Calculated properties

r²SCAN + SOC predicts that FrBi(SO4)2 (space group R-3) has a r²SCAN energy gap with spin-orbit interaction of 3.74 eV. r2SCAN gives intermetallic Sr₂Cu₃GaAl₄ (space group P-4m2) a density of states at the Fermi level of 0.42 per eV per atom. r²SCAN+rVV10 predicts that Ag₂MnGeSe₄ (space group Pmn2₁) has a m_e* (DOS) of 0.18 mₑ, an effective conduction band density of states (300 K) of 1.9e+18 per cm³, an E(next same-spin CB) − E(lowest CB) of 0.64 eV, a hole effective mass of 0.90 mₑ, a density-of-states mass m_d* for holes of 1.4 mₑ and a N_v at 300 K of 4.3e+19 per cm³. r2SCAN gives MoNi6Zn (space group Pmm2) a real part of the relative permittivity at 633 nm of -10 and an imaginary relative permittivity (2nk) at 633 nm of 37. r2SCAN gives Ca2CuN2 (space group I4/mmm) an imaginary part of the interband dielectric function at 3 eV of 3.5 and an imaginary part of the interband dielectric function at 5 eV of 3.0. r2SCAN predicts that intermetallic VPdAu (space group C2/c) has a plasma frequency ω_p of 2.20 eV, a r.m.s. Fermi speed of 2.38 ×10⁵ m/s, an interconnect figure of merit ρλ of 26.3 ×10⁻¹⁶ Ω m², a minimum plasma frequency of 1.94 eV, a maximum plasma frequency of 2.63 eV and a ρλ along the most favorable axis of 19.3 ×10⁻¹⁶ Ω m². r²SCAN+rVV10 shifted to the HSE06 gap gives Cs₂K₂OBr₂ (space group I4/mmm) a computed absorption onset relative to the band gap of 0.18 eV, a direct absorption edge (α = 10 μm⁻¹) of 4.58 eV, a direct absorption coefficient at 589 nm of 0.00 per μm and a maximum theoretical PV efficiency for a 0.5-micrometer-thick absorber (direct absorption only) of 7.7 %. r2SCAN predicts that intermetallic SrCu₂Al₂ (space group I4/mmm) has a rigidity modulus of 36.4 GPa, an E of 92.2 GPa, a Poisson ratio (ν) of 0.27, a density of 4.67 g/cc, a hydrostatic bulk modulus of 65.5 GPa and a universal elastic anisotropy index of 0.50. r2SCAN predicts that titanium copper carbide (Ti₆CuC₄) (space group Cmcm) has an unscreened plasma energy of the conduction electrons of 2.51 eV, a smallest principal Drude plasma energy ħω_p of 1.68 eV, a lowest plasmon energy of 13.26 eV, an α_s (opaque sample) of 48 %, a daylight transmission at 10 nm thickness of 29 % and a hyperbolic bandwidth of 0.00 eV. r2SCAN gives Ag12In3Sn (space group P4/mmm) an average Bader volume of Ag of 18.3 Å³, an average Bader volume of In of 18.4 Å³ and an average Bader volume of Sn of 20.6 Å³. r²SCAN+U+rVV10 gives Rb₂WSCl₅ (space group I4mm) a modulus of the W atomic spin moment with SO coupling of 0.64 Bohr magnetons. r2SCAN gives intermetallic ScAgIn (space group P-62m) a scandium electric field gradient (V_zz) of 0.73 ×10²¹ V/m², a Sc quadrupolar asymmetry parameter η_Q of 0.11, a Sc quadrupolar coupling constant C_Q (absolute value) of 3.86 MHz, a highest NQR transition frequency for Sc of 0.826 MHz, an indium electric field gradient (V_zz) of 7.65 ×10²¹ V/m² and an In quadrupolar asymmetry parameter η_Q of 0.97. r2SCAN predicts that Ba2Pd6Bi (space group C2/m) has an unscreened plasma energy of the conduction electrons of 3.43 eV, a smallest principal Drude plasma energy ħω_p of 2.81 eV, a plasmonic figure of merit −ε′/ε″ at 633 nm of 0.10, an α_s (opaque sample) of 47 %, a daylight transmission at 10 nm thickness of 37 % and a hyperbolic bandwidth of 0.00 eV. r2SCAN predicts that Sr3Pt3Zn2 (space group Cmcm) has an imaginary part of the interband dielectric function at 3 eV of 9.9 and an imaginary part of the interband dielectric function at 5 eV of 4.7. r2SCAN gives potassium dysprosium holmium oxide (K₃DyHo₂O₆) (space group C2/m) (remark: 4f levels left out) an E above hull of 0.0 meV atom⁻¹ and a density of 6.17 g/cc. r2SCAN predicts that calcium gold silicide (Ca₃Au₇Si₄) (space group Imm2) has an average volume per atom of 19.0 Å3/atom. r2SCAN gives yttrium palladium copper phosphide (Y₂Pd₄CuP₃) (space group P-4m2) a P 3p electron count per atom (filled states) of 3.8 and an occupied P 3p band center relative to the Fermi level of -4.38 eV. r²SCAN+rVV10 gives Rb₈AuI₄Cl₃ (space group R-3m) a minimum rubidium–chlorine bond distance d_min of 3.34 angstrom, a minimum rubidium–gold bond distance d_min of 3.41 angstrom and a minimum rubidium–iodine bond distance d_min of 3.56 angstrom. r2SCAN predicts that Pd6AuZn2 (space group Fmmm) has a total DOS at the Fermi energy calculated with SOC of 0.45 per eV per atom. r²SCAN+rVV10 gives Cs₃Zr₂P₅S₁₈ (space group Cc) a Cs 5p electron count per atom (filled states) of 6.0, a band center ε_5p − E_VBM of occupied Cs states of -7.25 eV, a Zr 4d electron count per atom (filled states) of 2.6, a P 3p electron count per atom (filled states) of 2.8, a S 3p electron count per atom (filled states) of 4.6 and a band center ε_3p − E_VBM of occupied S states of -2.16 eV. r²SCAN+U+rVV10 gives yttrium chromium fluoride (YCrF₆) (space group C2/m) an effective mass of holes in a direction inclined at 19° to [10−1] of 9.3 mₑ and an effective mass of holes in a direction inclined at 16° to [101] of 12 mₑ. r2SCAN gives intermetallic ScNiAl₄ (space group Pmma) an average QTAIM charge of Sc of 1.42 e, an average QTAIM charge of Ni of -4.18 e and an average QTAIM charge of Al of 0.69 e. r2SCAN predicts that intermetallic YNb₃Fe₈ (space group P3m1) has a magnetic moment of 1.37 μ_B/atom. HSE06 gives lanthanum cerium phosphide (La₄CeP₅) (space group I4/m) a computed smallest valence-to-conduction band separation at the same k-point of 0.46 eV.